Computed values

Compound & Space group & Functional & Volume [Å³/atom] \\
\hline
monoclinic Ca$_2$ZrSnP$_4$ & P2/m, no. 10 & r2SCAN & 22 \\